[LDA] tetragonal lithium barium chloride LiBaCl3 (#127): TDDFT reflectance at 58.4 nm = 16.7 %, TDDFT reflectance at 30.4 nm = 0.50 %, TDDFT absorption depth at 58.4 nm = 7.1 nm, TDDFT absorption depth at 30.4 nm = 117.4 nm, 1/e absorption depth at 30.4 nm normalised to that at 58.4 nm = 16.4
[a calculation of effective masses (r2SCAN on HSE06's structure, without spin-orbit coupling)] TlYO2 (P63/mmc): mean hole effective mass m_h* = 0.81 m_e, electron density-of-states effective mass = 2.92 m_e, m*_e along the lightest axis = 0.46 m_e, effective electron mass m_n* in the direction of largest mass = 5.70 m_e, energy separation to the next conduction band at the CBM = 0.08 eV, valence-band DOS effective mass = 1.27 m_e
[r2SCAN] rhombohedral Ca-Lu-Co compound CaLu2Co2 (#166): volume = 25.5 Å^3/atom
[HSE06] RbSeO2F (Cmc21): theoretical band gap = 4.23 eV
[r2SCAN] orthorhombic Si2N3H (#36): net magnetization = 0.00 μ_B/atom
[r2SCAN+rVV10] orthorhombic barium germanide BaGe (#63): spectral width of the hyperbolic region = 0.00 eV, chroma C* = 3, lightness L* = 70, a* value = 1, color coordinate b* = -3, smallest principal plasma frequency ħω_p = 0.96 eV
[r2SCAN] tetragonal thorium gold silicide ThAu2Si2 (#139): calculated density = 11.82 g/cc, formation energy ΔE_cp relative to the most competing phases = 2 meV per atom, atomization energy per atom = 5.00 eV atom⁻¹, electronic DOS g(E_F) = 0.29 per eV per atom
[HSE06] elpasolite Rb2NaYF6 (#225) (remark: without LO-TO splitting): ω_max(Γ) = 492 cm^-1
[PBEsol] NaLaRhH6 (Pmmm): spin polarization P of the electric current (P < 0 for minority spin) = 0.0 %, plasma frequency anisotropy ω_p,max/ω_p,mid = 3.5
[PET-OMAD] TaSiSb (P4/nmm): MLIP-predicted thermal pressure coefficient αK_T at 300 K = 3.41 MPa/K
[r2SCAN] KB4O6F (R3): calculated density = 1.64 g/cc, formation energy ΔE_cp relative to the most competing phases = 22 meV per atom, atomization energy per atom = 6.27 eV atom⁻¹
[HSE06] rhombohedral AgBiSe2: theoretical minimum direct band gap = 1.40 eV
[PBEsol] cubic Pd-Pt-Cu compound Pd10Pt12Cu5 (#216): volume = 14.2 Å^3/atom
[r2SCAN+rVV10] tetragonal sodium lead bismuth sulfide NaPb2BiS4 (#129): volume = 25.1 Å^3/atom
[r2SCAN] hexagonal Yb-Bi compound Yb2Bi (#194): ΔH_f = -0.70 eV atom⁻¹
[r2SCAN, from the optical spectrum] tetragonal palladium tin telluride Pd6SnTe2 (#107): plasma frequency ω_p of the free electrons = 3.46 eV